DFT results

At the GGA-PBEsol level, Cu3Au-type Ir3V (+3% strain along the [001] axis, no transverse cell relaxation) shows a wavenumber of the lowest-lying optical phonon at the Brillouin zone centre (negative if imaginary) of 85.87 cm^-1. According to r²SCAN, MgZnS2 [P3m1] (at 4 GPa) has a direction-averaged lattice contribution to the thermal conductivity at room temperature of 17.29 W/m·K, a basal-plane (⊥ c) lattice thermal conductivity at room temperature of 18.74 W/m·K, a phonon thermal conductivity along the c-axis at room temperature of 14.39 W/m·K and a mean phonon thermal conductivity κph at room temperature, excluding phonon-isotope scattering of 18.15 W/m·K. At the HSE level, HgSnBiSb [I212121] shows a volume of 36.4 Å3/atom. At the WC level, Cu3TlO2 [P-3m1, No. 164] (remark: doubtful: it includes the strain energy of another functional's geometry) shows a heat of formation of -0.36 eV/atom.